orthorhombic Cd2InSbTe2 (010) surface (space group No. 44) by r2SCAN => ionization energy 5.10 eV
tetragonal KLa4AlTi2O12 (001) surface (space group No. 123) by r2SCAN => ionization energy 5.54 eV
orthorhombic BaCu2O4 (021) surface (space group No. 65) by r2SCAN => ionization energy 5.27 eV
hexagonal Be19N12S (10-10) surface (space group No. 194) by r2SCAN => ionization energy 4.81 eV
rhombohedral MgAl3SbO8 (10-14) surface (space group No. 166) by r2SCAN => ionization energy 8.07 eV
MgPo (space group Fm-3m), (100) surface by r2SCAN => ionization energy 4.89 eV
hexagonal SrSc12S19 (10-10) surface (space group No. 194) by r2SCAN => ionization energy 5.44 eV
wurtzite-stannite Cu2MgSnS4 (010) surface by r²SCAN+rVV10 => ionization energy 5.30 eV
monoclinic GeO2 (001) surface (space group No. 14) by r2SCAN => ionization energy 7.80 eV
tetragonal BiPaO4 (112) surface (space group No. 141) by r2SCAN => ionization energy 6.19 eV
Ac2O2Se (space group P-3m1), (01-11) surface by r²SCAN+rVV10 => ionization energy 4.57 eV
cubic Ba2HF3 (111) surface (space group No. 224) by r2SCAN => ionization energy 4.37 eV
monoclinic Cd3InCr8AsSe3S12 (010) surface (space group No. 6) by r2SCAN => ionization energy 5.31 eV
monoclinic Mg3Be2(CN2)5 (010) surface (space group No. 12) by r2SCAN => ionization energy 4.18 eV
TeO2 (space group Pnma), (001) surface by r²SCAN+D4 => ionization energy 6.78 eV
MnTh2N4 (space group I4/mmm), (001) surface by PBEsol => ionization energy 3.19 eV
monoclinic GeMoO4 (10-1) surface (space group No. 13) by r2SCAN => ionization energy 6.01 eV
monoclinic AgSbSe (001) surface (space group No. 14) by r2SCAN => ionization energy 4.76 eV
trigonal Li5MgSbTe2 (0001) surface (space group No. 164) by r²SCAN+rVV10 => ionization energy 3.92 eV
orthorhombic NaCrP2S6 (100) surface (space group No. 43) by r2SCAN => ionization energy 6.43 eV
CrSeI (space group Pmmn), (001) surface by r²SCAN+rVV10 => ionization energy 5.77 eV
WMoS4 (space group Pmm2), (010) surface by r²SCAN+rVV10 => ionization energy 5.83 eV
orthorhombic Ba2Sb2Te5 (011) surface (space group No. 19) by r2SCAN => ionization energy 5.02 eV
tetragonal CaSiO3 perovskite (111) surface (space group No. 140) by r2SCAN => ionization energy 5.68 eV
rhombohedral MgCN2 (01-12) surface (space group No. 166) by r2SCAN => ionization energy 5.67 eV
orthorhombic NaSrP (210) surface (space group No. 62) by r2SCAN => ionization energy 3.81 eV
CNCl (space group Pmmn), (110) surface by r2SCAN => ionization energy 8.08 eV
alpha-As2Te3 (100) surface (space group No. 12) by r²SCAN+rVV10 => ionization energy 4.88 eV
rocksalt SnS (210) surface (space group No. 225) by r²SCAN+rVV10 => ionization energy 4.36 eV; vs experiment: SnS (Pnma): ionisation energy = 4.71 eV (single crystal, 300 K, XPS)
rhombohedral LaNi6Cr7O18 (3-1-21) surface (space group No. 148) by r2SCAN => ionization energy 4.06 eV
monoclinic NbO(PO4) (space group No. 12), (001) slab by r2SCAN => ionization energy 9.11 eV
tetragonal SrO2 (100) surface (space group No. 87) by r2SCAN => ionization energy 4.56 eV